Simulation summary

Ru1 Tc1 Y1 [Imma, orthorhombic], (001) face by r2SCAN → vacuum work function 3.81 eV
Cd1 S4 Zn1 [P2_1/c, monoclinic], (001) face by r2SCAN → γ_surf 0.31 J m⁻²
Ge4 O18 Si5 [C2, monoclinic] by G0W0 from r2SCAN (with r2SCAN's spin-orbit coupling added) → calculated G0W0+SOC direct band gap 8.44 eV, lowest direct bandgap relative to the fundamental bandgap (one-shot GW with spin-orbit interaction) 0.12 eV
C13 P1 Si12 [I-4, tetragonal] by r2SCAN, for the best-conducting or the mean polarisation → lowest plasmon excitation energy (polarization-averaged or polarized along the best-conducting direction) 1.31 eV
As2 Ge2 Li2 O10 [R3, rhombohedral] by r2SCAN → mass density 4.13 g/cm3, energy relative to the most stable decomposition products 91 meV/atom, cohesive energy Ec 4.48 eV/atom
RuOCl4 [I4] by the Bethe-Salpeter equation for an X-ray absorption spectrum (on r2SCAN's bands) → BSE absorption cross-section at the first O K-edge peak 6.19 Mb
orthorhombic strontium tin oxide [Pnma, orthorhombic], (001) face by r2SCAN → γ_surf 1.33 J m⁻²
Cs2 Mo1 N4 Si1 [F-43m, cubic], temperature: 300 by HSE06 → lattice part of the thermal conductivity parallel to c at room temperature (Boltzmann transport theory, HSE06 hybrid DFT) 7.17 W m-1 K-1
BaSnW2O8 [P21] by r2SCAN+rVV10 → E_f -2.45 eV/atom
TlSc3Te5 [C2/m], (20-1) surface by r2SCAN → γ_surf 0.26 J m⁻²
Cd2 K1 La1 S2 Te2 [P-3m1, trigonal] by r2SCAN+rVV10 → E_f -1.32 eV/atom
Hf3TeS5 [P31m] by r2SCAN+rVV10 → bulk modulus B 32 GPa